At the SOGGA level, AgAl6CuW4 (C2/m) shows an electronic density of states near the Fermi level (within about 0.4 eV) of 0.542 states/eV per atom.